First-principles data

Compound & Symmetry & Case & Theory & E$_{vac}$ − E$_F$ [eV] \\
\hline
NbTiO$_4$ & Cmmm, no. 65 & (100) face, film thickness 10.0 Å & PBE & 4.73 \\